Crystal; Space group; Case; Method; Remark; Result; measured
MgZnO2; P-4m2; -4.5% biaxial strain in the (001) plane; PBEsol on HSE06 bands + SOC; -; "electron mobility at 300 K (mean over directions) 175.2 cm²/(V s); electron mobility at 300 K (in the strained plane, on average) 176.1 cm²/(V s); electron mobility at 300 K (normal to the strained plane) 173.4 cm²/(V s)"; -
GeAlSbSe; P3m1; -; PBEsol on HSE06 bands + SOC; -; "electron mobility at 300 K (mean over directions) 809.1 cm²/(V s); electron mobility at 300 K (in the basal plane) 786.5 cm²/(V s); electron mobility at 300 K (along c) 854.5 cm²/(V s); hole mobility at 300 K (mean over directions) 346.8 cm²/(V s); hole mobility at 300 K (in the basal plane) 518.5 cm²/(V s); hole mobility at 300 K (along c) 3.352 cm²/(V s)"; -
ZnBeSe2; P-4m2; -; PBEsol on HSE06 bands + SOC; doubtful; "electron mobility at 300 K (mean over directions) 345.2 cm²/(V s); electron mobility at 300 K (in the basal plane) 400.2 cm²/(V s); electron mobility at 300 K (along c) 235.3 cm²/(V s); electron mobility at 300 K (along the stress) 235.3 cm²/(V s); electron mobility at 300 K (across the stress, on average) 400.2 cm²/(V s); hole mobility at 300 K (mean over directions) 126.4 cm²/(V s)"; -
CdNaRbS2; I-4m2; -; PBEsol on HSE06 bands + SOC; -; "electron mobility at 300 K (mean over directions) 80.92 cm²/(V s); electron mobility at 300 K (in the basal plane) 84.67 cm²/(V s); electron mobility at 300 K (along c) 73.41 cm²/(V s)"; -
ordered Sc0.75In0.25N; I4/mmm; -; PBEsol on HSE06 bands + SOC; -; "electron mobility at 300 K (mean over directions) 389.7 cm²/(V s); electron mobility at 300 K (in the basal plane) 546.0 cm²/(V s); electron mobility at 300 K (along c) 77.10 cm²/(V s); hole mobility at 300 K (mean over directions) 151.6 cm²/(V s); hole mobility at 300 K (in the basal plane) 226.7 cm²/(V s); hole mobility at 300 K (along c) 1.381 cm²/(V s)"; -
InPtZrLi; F-43m; -; PBEsol on HSE06 bands + SOC; -; "electron mobility at 300 K (mean over directions) 37.75 cm²/(V s); electron mobility at 300 K (in the strained plane, on average) 37.75 cm²/(V s); electron mobility at 300 K (normal to the strained plane) 37.75 cm²/(V s); hole mobility at 300 K (mean over directions) 38.06 cm²/(V s); hole mobility at 300 K (in the strained plane, on average) 38.06 cm²/(V s); hole mobility at 300 K (normal to the strained plane) 38.06 cm²/(V s)"; -
tetragonal GeO2; -; +0.8% uniaxial strain along [110]; PBEsol on HSE06 bands + SOC; -; "electron mobility at 300 K (mean over directions) 417.9 cm²/(V s); electron mobility at 300 K (along the stress) 369.2 cm²/(V s); electron mobility at 300 K (across the stress, on average) 442.2 cm²/(V s)"; -
ordered Sc0.5In0.25Ga0.25N; P2/m; +1.6% biaxial strain in the (001) plane; PBEsol on HSE06 bands + SOC; doubtful; "electron mobility at 300 K (mean over directions) 124.2 cm²/(V s); electron mobility at 300 K (in the strained plane, on average) 139.7 cm²/(V s); electron mobility at 300 K (normal to the strained plane) 93.07 cm²/(V s); hole mobility at 300 K (mean over directions) 90.25 cm²/(V s); hole mobility at 300 K (in the strained plane, on average) 68.19 cm²/(V s); hole mobility at 300 K (normal to the strained plane) 134.4 cm²/(V s)"; -
ordered Sc0.25In0.25Al0.5N; R3m; +1.5% biaxial strain in the (0001) plane; PBEsol on HSE06 bands + SOC; -; "electron mobility at 300 K (mean over directions) 127.2 cm²/(V s); electron mobility at 300 K (in the strained plane, on average) 140.6 cm²/(V s); electron mobility at 300 K (normal to the strained plane) 100.4 cm²/(V s); hole mobility at 300 K (mean over directions) 85.85 cm²/(V s); hole mobility at 300 K (in the strained plane, on average) 39.21 cm²/(V s); hole mobility at 300 K (normal to the strained plane) 179.1 cm²/(V s)"; -
SnLiN; P6_3mc; -; PBEsol on HSE06 bands + SOC; -; "electron mobility at 300 K (mean over directions) 135.6 cm²/(V s); electron mobility at 300 K (in the basal plane) 154.1 cm²/(V s); electron mobility at 300 K (along c) 98.56 cm²/(V s); hole mobility at 300 K (mean over directions) 185.6 cm²/(V s); hole mobility at 300 K (in the basal plane) 190.6 cm²/(V s); hole mobility at 300 K (along c) 175.5 cm²/(V s)"; -
ordered MgS0.5Se0.5; P-4m2; +2.4% uniaxial strain along [001]; PBEsol on HSE06 bands + SOC; doubtful; "electron mobility at 300 K (mean over directions) 239.2 cm²/(V s); electron mobility at 300 K (along the stress) 247.5 cm²/(V s); electron mobility at 300 K (across the stress, on average) 235.1 cm²/(V s); hole mobility at 300 K (mean over directions) 13.28 cm²/(V s); hole mobility at 300 K (along the stress) 7.051 cm²/(V s); hole mobility at 300 K (across the stress, on average) 16.39 cm²/(V s)"; -
ordered Cd0.5Zn0.5S; P3m1; +1% biaxial strain in the (0001) plane; PBEsol on HSE06 bands + SOC; -; "electron mobility at 300 K (mean over directions) 355.5 cm²/(V s); electron mobility at 300 K (in the strained plane, on average) 343.6 cm²/(V s); electron mobility at 300 K (normal to the strained plane) 379.4 cm²/(V s); hole mobility at 300 K (mean over directions) 23.86 cm²/(V s); hole mobility at 300 K (in the strained plane, on average) 26.64 cm²/(V s); hole mobility at 300 K (normal to the strained plane) 18.30 cm²/(V s)"; -
zinc blende AlP; F-43m; -1% biaxial strain in the (110) plane; PBEsol on HSE06 bands + SOC; -; "electron mobility at 300 K (mean over directions) 611.6 cm²/(V s); electron mobility at 300 K (in the strained plane, on average) 478.4 cm²/(V s); electron mobility at 300 K (normal to the strained plane) 877.9 cm²/(V s); hole mobility at 300 K (mean over directions) 150.1 cm²/(V s); hole mobility at 300 K (in the strained plane, on average) 203.2 cm²/(V s); hole mobility at 300 K (normal to the strained plane) 43.80 cm²/(V s)"; unstrained AlP (zincblende, F-43m): electron mobility = 80 cm²/(V s) (300 K, high purity)
full-Heusler AuBa2Sb; -; +3% biaxial strain in the (001) plane; PBEsol on HSE06 bands + SOC; -; "electron mobility at 300 K (mean over directions) 281.2 cm²/(V s); electron mobility at 300 K (in the strained plane, on average) 344.3 cm²/(V s); electron mobility at 300 K (normal to the strained plane) 155.1 cm²/(V s); hole mobility at 300 K (mean over directions) 89.27 cm²/(V s); hole mobility at 300 K (in the strained plane, on average) 67.75 cm²/(V s); hole mobility at 300 K (normal to the strained plane) 132.3 cm²/(V s)"; -
PtS2; P63mc; +0.8% biaxial strain in the (0001) plane; PBEsol on HSE06 bands + SOC; -; "electron mobility at 300 K (mean over directions) 599.6 cm²/(V s); electron mobility at 300 K (in the strained plane, on average) 628.0 cm²/(V s); electron mobility at 300 K (normal to the strained plane) 542.9 cm²/(V s); hole mobility at 300 K (mean over directions) 52.30 cm²/(V s); hole mobility at 300 K (in the strained plane, on average) 50.33 cm²/(V s); hole mobility at 300 K (normal to the strained plane) 56.23 cm²/(V s)"; -
chalcopyrite AgAlSe2; I-42d; -; PBEsol on HSE06 bands + SOC; -; "electron mobility at 300 K (mean over directions) 568.9 cm²/(V s); electron mobility at 300 K (in the basal plane) 554.1 cm²/(V s); electron mobility at 300 K (along c) 598.6 cm²/(V s); hole mobility at 300 K (mean over directions) 34.83 cm²/(V s); hole mobility at 300 K (in the basal plane) 29.68 cm²/(V s); hole mobility at 300 K (along c) 45.14 cm²/(V s)"; -
AlSc2N3; I4/mmm; -1% biaxial strain in the (001) plane; PBEsol on HSE06 bands + SOC; -; "electron mobility at 300 K (mean over directions) 389.1 cm²/(V s); electron mobility at 300 K (in the strained plane, on average) 550.2 cm²/(V s); electron mobility at 300 K (normal to the strained plane) 67.08 cm²/(V s); hole mobility at 300 K (mean over directions) 233.6 cm²/(V s); hole mobility at 300 K (in the strained plane, on average) 275.2 cm²/(V s); hole mobility at 300 K (normal to the strained plane) 150.3 cm²/(V s)"; -
CaSnSe2; R-3m; -; PBEsol on HSE06 bands + SOC; -; "electron mobility at 300 K (mean over directions) 131.3 cm²/(V s); electron mobility at 300 K (in the basal plane) 152.6 cm²/(V s); electron mobility at 300 K (along c) 88.66 cm²/(V s); hole mobility at 300 K (mean over directions) 101.7 cm²/(V s); hole mobility at 300 K (in the basal plane) 92.47 cm²/(V s); hole mobility at 300 K (along c) 120.0 cm²/(V s)"; -
wurtzite BeS; P63mc; -0.75% biaxial strain in the (11-20) plane; PBEsol on HSE06 bands + SOC; doubtful; "electron mobility at 300 K (mean over directions) 597.0 cm²/(V s); electron mobility at 300 K (in the strained plane, on average) 656.1 cm²/(V s); electron mobility at 300 K (normal to the strained plane) 478.8 cm²/(V s)"; -
HfLi2N2; P-3m1; -; PBEsol on HSE06 bands + SOC; -; "electron mobility at 300 K (mean over directions) 43.49 cm²/(V s); electron mobility at 300 K (in the basal plane) 58.88 cm²/(V s); electron mobility at 300 K (along c) 12.70 cm²/(V s); hole mobility at 300 K (mean over directions) 96.24 cm²/(V s); hole mobility at 300 K (in the basal plane) 128.0 cm²/(V s); hole mobility at 300 K (along c) 32.71 cm²/(V s)"; -
BeSe; P4_2/mnm; -; PBEsol on HSE06 bands + SOC; -; "electron mobility at 300 K (mean over directions) 359.4 cm²/(V s); electron mobility at 300 K (in the basal plane) 375.1 cm²/(V s); electron mobility at 300 K (along c) 328.0 cm²/(V s); hole mobility at 300 K (mean over directions) 182.6 cm²/(V s); hole mobility at 300 K (in the basal plane) 211.5 cm²/(V s); hole mobility at 300 K (along c) 124.6 cm²/(V s)"; -
RhLiS2; P-3m1; -; PBEsol on HSE06 bands + SOC; -; "electron mobility at 300 K (mean over directions) 60.60 cm²/(V s); electron mobility at 300 K (in the basal plane) 71.63 cm²/(V s); electron mobility at 300 K (along c) 38.52 cm²/(V s)"; -
MgTe; F-43m; -; PBEsol on HSE06 bands + SOC; doubtful; "electron mobility at 300 K (mean over directions) 437.0 cm²/(V s); electron mobility at 300 K (along the stress) 437.0 cm²/(V s); electron mobility at 300 K (across the stress, on average) 437.0 cm²/(V s); hole mobility at 300 K (mean over directions) 30.88 cm²/(V s); hole mobility at 300 K (along the stress) 30.88 cm²/(V s); hole mobility at 300 K (across the stress, on average) 30.88 cm²/(V s)"; -
BeCN2; I-4m2; +4.5% biaxial strain in the (001) plane; PBEsol on HSE06 bands + SOC; -; "electron mobility at 300 K (mean over directions) 96.55 cm²/(V s); electron mobility at 300 K (in the strained plane, on average) 41.35 cm²/(V s); electron mobility at 300 K (normal to the strained plane) 207.0 cm²/(V s); hole mobility at 300 K (mean over directions) 87.18 cm²/(V s); hole mobility at 300 K (normal to the strained plane) 172.6 cm²/(V s)"; -